First-principles data

ordered Hf$_{0.5}$Zr$_{0.5}$O$_2$ (P2$_1$, monoclinic), Sr-on-Hf substitution (SrHf), atomically ordered alloy
functional: r2SCAN with HSE06 band edges
remark: a further charge may be stable
highest stable defect charge state: 0.00 e
minimum stable charge state: -2 e